Simulation summary

hexagonal GaN, (Li_Ga + Sc_Ga) complex, charge -2, atom: Li with 4 N at 2.01 to 2.05 Å, part of the defect
functional: PBEsol ΔSCF on r2SCAN geometries
remark: such values missed their lab check, which had only other elements
Li 1s XPS chemical shift vs. Li on the Ga site (q = -2): 0.07 eV

interstitial F in amorphous InGaZnO4 of low density (5.53 g/cm³), at a site where it rests at charge -1 as a fluoride ion, with F bonded to Zn at 2.00 Å, In at 2.06 Å, Fermi level at the conduction band minimum, against ½F2
functional: HISS
remark: a learned potential made the glass; not checked against measurements; one site in one model
formation energy in charge state -1: -4.56 eV

β-Si3N4(0001) surface with 6.0 NH2 groups and 6.0 NH groups per nm², etch step (*N)ZrF3 + HCl(g) → *NH + ZrClF3(g) (HCl breaking the last Zr-N back bond; once the site has reacted with 2 HF; Zr in place of the reacting Si atom; the site also has a dative bond to *NH2), 1.50 nm² cell
functional: RPBE//r2SCAN+rVV10
remark: not checked against measurements; a lower adsorbed state, with the proton already passed, may exist
pre-reaction adsorption energy (negative = favorable): -0.07 eV

sapphire (Al2O3), (Cl_O + Zr_Al) complex, charge 0, spin 1, about C1 symmetry, nucleus: O with 3 Al at 1.78 to 1.92 Å and 1 Zr at 2.11 Å, 2.11 Å from the atom with the most spin
functional: PBEsol on HSE06 geometries
remark: the ground state is unsure
¹⁷O Fermi contact term: 0.68 MHz
electron–nuclear dipolar coupling constant T for ¹⁷O (A∥ = A_iso + 2T): 2.53 MHz
∫(ρ↑ − ρ↓) dV over the atom's Voronoi cell: 0.108 electrons